Formula  Space group  Theory  Remark  Lowest E$_f$ (antisite pair) [eV]
Cs2SnP2  Ibam  r2SCAN+rVV10  another defect is cheaper  4.09
lithium zinc nitride (LiZnN)  F$\bar{4}$3m  DFT-r2SCAN  -  0.84
YIr3  R-3m  DFT-r2SCAN  -  2.60
Mg3MoN4  Pmn21  DFT-r2SCAN  -  3.93